First-principles data

Compound  Space group  System  Theory  Remark  Result  expt.
delafossite copper scandium oxide  R-3m  -  NEVPT2  -  E(⁴T_2) of Cr³⁺ 2.09 eV; Cr³⁺ ⁴T1(F) band energy 3.10 eV  -
L12 ScPt3  -  (221) facet  PBE  -  surface energy per unit area 1.94 J m⁻²  -
ScNi  Pm-3m  (110) surface, no spin  r2SCAN  -  surface energy per unit area 1.45 J m⁻²  -
NaBa2CaH7  P1  -  r2SCAN  -  ΔHf -0.50 eV atom⁻¹  -
Ba2ScGaO5  Imma  -  LDA  -  average volume per atom 14.5 Å³/atom  -
MoC/2.8 nm HfO2/0.4 nm SiO2 gate stack  -  -  Ours   (LDA)  -  gate-source threshold voltage 0.0528 V; log10 gate leakage -5.46 A/cm²; effective work function (EWF) 4.26 eV; work per unit area to separate the interface into two free surfaces 2.26 J m⁻²  -
Mg2(fumarate)(terephthalate)(tetrazine)  -  -  Ours   (PBE-D3)  -  NF3 binding energy 15.9 kJ/mol; CHF3 binding energy 32.2 kJ/mol; ρ 0.702 g/cm³; limiting pore diameter 5.1 Å  -
Pa3SnB  Pm-3m  -  r²SCAN+rVV10  -  average volume per atom 22.9 Å³/atom  -
La4CO4  R-3m  -  r2SCAN  -  net magnetization 0.00 Bohr magnetons per atom  -
Ca2PdTl  Fm-3m  -  r2SCAN  -  ρ 6.52 g/cm³; cohesive energy 3.10 eV atom⁻¹; density of states at the Fermi energy 0.552 per eV per atom  -
GaSe, doped with 10^17.1 cm⁻³ Cd, grown at 800 °C with anion share 1  -  -  Ours   (r²SCAN)  in holes, at the solubility limit  log10 doping limit (cm⁻³) 17.24  -
braggite PdPt3S4  -  (120) facet  r²SCAN+rVV10  may be polar  surface energy per unit area 1.34 J m⁻²  -
strained hBN (ε = (−0.5%, −0.5%)) containing the substitutional defects C_B at (0,1) and C_N at (-1,-1)  -  -  ΔSCF with r²SCAN (spin-purified singlet)  -  zero-phonon line energy 2.592 eV  -
BeAl2O4  P-3m1  -  HSE06  -  calculated energy gap 8.36 eV  BeAl2O4 (chrysoberyl, Pnma): band gap 9.0 eV (single crystal)
U2SiAs  C2/m  -  r2SCAN  -  net magnetization 0.00 Bohr magnetons per atom  -
Th2Mo  I4/mcm  (110) facet  r²SCAN+rVV10  -  work function Φ 3.18 eV  -